YSc3Se6 (space group P2_1/m), V_Y, in the growth that favours it most; r²SCAN with HSE06 band edges; E_f(q = +1, EF = E_VBM): 1.50 eV; E_f(q = 0, EF = E_VBM): 1.45 eV; E_f(q = -1, EF = E_VBM): 1.48 eV; E_f(q = -2, EF = E_VBM): 2.05 eV; E_f(q = -3, EF = E_VBM): 2.30 eV
Ca2TiSnSi2O10 (space group P-1), Si vacancy; HSE06 hybrid DFT (remark: further charges may be stable); (3+/2+) defect level above the top of the valence band: 1.25 eV; (3+/2+) defect level below the bottom of the conduction band: 3.80 eV; (2+/0) defect level above the top of the valence band: 2.00 eV; (2+/0) defect level below the bottom of the conduction band: 3.05 eV; (0/−) defect level above the top of the valence band: 2.16 eV; (0/−) defect level below the bottom of the conduction band: 2.89 eV
Ho2Al(101) slab (space group Pnma), terminated by Ho over Al and 2 Ho; r2SCAN meta-GGA; surface relaxation Δz of the outer Ho atoms (relative to the slab center, outward positive): -0.07 angstrom
CoPt4(105) slab (space group I4/mmm), terminated by CoPt4 over CoPt4; r2SCAN meta-GGA; vacuum work function: 5.46 eV
As2Se3 (space group P-1), P on Se's site, site 2i at 0.23 0.38 0.24; r²SCAN+rVV10 with HSE06 band edges; zero-phonon line energy E_ZPL for capture of an electron by the defect with charge 0: 1.05 eV; reorganization energy for electron capture by the q = 0 defect: 0.41 eV; average phonon energy for electron capture in charge state 0: 15 meV; lower-bound estimate of the Huang–Rhys parameter S for electron trapping in charge state 0: 27.7; classical electron capture barrier ΔEb (initial charge 0): 0.25 eV; photoluminescence peak energy for radiative recombination of a conduction-band electron with the defect in charge state 0: 0.64 eV
SiC (space group P3m1); r2SCAN meta-GGA; computed min. direct gap: 3.28 eV; vs expt.: SiC (cubic, F-43m): smallest direct gap 6.0 eV (300 K)
In2MoO6 (space group P4_2/mnm), O_i, in the growth that favours it most; r²SCAN with HSE06 band edges (remark: further charges may be stable); E_f(q = 0, EF = E_VBM): 2.87 eV; E_f(q = -1, EF = E_VBM): 5.37 eV; E_f(q = -2, EF = E_VBM): 6.99 eV
eta-MgZn2(10-11) slab (space group P6_3/mmc), terminated by a half-occupied layer of Mg over 2 Zn and, on the other side, terminated by a half-occupied layer of Mg over MgZn; r2SCAN meta-GGA; mean specific surface energy: 1.03 J m-2; directionally averaged mean tensile surface stress f: 1.7 N/m
double perovskite NiMnSc2O6(111) slab, terminated by 3 O over 2 O; r²SCAN+U; energy of filled surface states above the top of the valence band: 0.42 eV; surface LUMO depth below the bulk conduction band minimum: 0.67 eV; direction-averaged surface stress (tensile positive): 1.7 N/m
La3YO6(10-11) slab (space group R-3), terminated by a half-occupied layer of Y over O; r2SCAN meta-GGA; energy of filled surface states above the top of the valence band: 0.91 eV; surface LUMO depth below the bulk conduction band minimum: 2.00 eV; direction-averaged surface stress (tensile positive): -0.1 N/m
GaS (space group R-3m), Cl_S, in the growth that favours it most; r²SCAN+rVV10 with HSE06 band edges; E_f(q = +1, EF = E_VBM): -0.10 eV; E_f(q = 0, EF = E_VBM): 1.66 eV; E_f(q = -1, EF = E_VBM): 3.17 eV; E_f(q = -2, EF = E_VBM): 5.66 eV; E_f(q = -3, EF = E_VBM): 8.20 eV
C2H6N4O4PRb(010) slab (space group Fdd2), terminated by H (out of NH) over NH (out of NH2), CO, O, H (out of NH2), NH, RbP, N (out of NH) and NH2; r²SCAN+rVV10; surface energy: 0.38 J m-2
Ga3AlO6 (space group R-3), Ga_i; r²SCAN with HSE06 band edges (remark: further charges may be stable); (3+/+) defect level above the top of the valence band: 4.80 eV; (3+/+) defect level below the bottom of the conduction band: 0.47 eV
CaCo2F6 (space group P-31m), (10-10) surface, ending in CoF2 over CaF2; r²SCAN+U; surface LUMO depth below the bulk conduction band minimum: 0.63 eV; direction-averaged surface stress (tensile positive): 0.6 N/m
Ce2WC2(001) slab (space group P4_2/mnm), terminated by 2 Ce over C; r2SCAN meta-GGA; direction-averaged surface stress (tensile positive): 1.5 N/m
CH10AlFN2O6P2 (space group Cmcm), O_F; r²SCAN+rVV10 with HSE06 band edges (remark: further charges may be stable); number of unpaired electrons in the +1 charge state: 2; number of unpaired electrons in the 0 charge state: 1; number of unpaired electrons in the -1 charge state: 0.00
Ca3MnCl8 (space group R-3m); r²SCAN+U+rVV10; E_f: -2.42 eV per atom
ScRhF6 (space group R-3), interstitial Rh; DD-RSH-CAM (remark: further charges may be stable); (3+/2+) defect level above the top of the valence band: 1.98 eV; (3+/2+) defect level below the bottom of the conduction band: 6.23 eV; (2+/+) defect level above the top of the valence band: 3.67 eV; (2+/+) defect level below the bottom of the conduction band: 4.54 eV; (+/0) defect level above the top of the valence band: 5.82 eV; (+/0) defect level below the bottom of the conduction band: 2.39 eV
PbIn2S4(101) slab (space group Pnma), terminated by S over InS, S and PbS, from the bulk band edges; r2SCAN meta-GGA; electron affinity χ: 4.85 eV
1T-PtS2, P_S, in the growth that favours it most; r²SCAN+rVV10 with HSE06 band edges; E_f(q = 0, EF = E_VBM): 1.52 eV; E_f(q = -1, EF = E_VBM): 1.80 eV
C, Zn migration by the interstitial mechanism, diamond-cubic, charge +2; RPA+ on HSE06's orbitals; three-dimensional diffusion barrier: 0.92 eV
MnPd2 (space group Pnma), single Mn ↔ Pd site swap, charge: 0; r2SCAN meta-GGA; total energy change on exchanging the positions of two nearby atoms: 0.58 eV
LiGaCl4(100) slab (space group P2_1/c), terminated by Cl over GaCl, from the bulk band edges; r2SCAN meta-GGA; electron affinity χ: 3.63 eV
Lu0.5Y0.5NiO3 (space group P2_1/c), random substitutional alloy; HSE06 hybrid DFT; computed energy gap: 1.16 eV